Calculated properties

| compound | case | method | remark | formation energy (charge +1) [eV] |
|---|---|---|---|---|
| near-interface H interstitial in Al₂O₃/Si(001) | 0.5 Å into the amorphous Al2O3 from interface 1, the upper (001) face of Si against Al2O3, bonded to 1 O at charge +1, bonded to 1 Al at charge -1, Fermi level at the VBM of Si, against H2 molecules | HISS | one site in one model; its depth differs with its charge; not checked against measurements | -0.66 |